First-principles data

SevenNet-0 (machine-learned potential) run on rhombohedral Mo1 Pd4 (space group R-3m), (0001) biaxial strain, ε∥ = +1.5%, ε⊥ = 0 finished: E_strained − E_unstrained = 8.460 meV per atom, direction-averaged in-plane stress σip (positive for tension) = 5.591 GPa
mBEEF run on monoclinic Al1 As1 Ga3 N3 (space group Pm) finished: density of states within about 0.2 eV of the Fermi energy = 0.041 states/eV per atom
r²SCAN run on tetragonal C1 Hg1 N2 (space group I-42d) finished: effective mass of electrons = 0.62 m_0
r²SCAN run on cubic Al1 Au2 Y1 (space group Fm-3m), constrained to the YAu2In lattice (remark: without LO-TO splitting) finished: highest phonon wavenumber at q = 0 (without LO–TO splitting) = 164 cm-1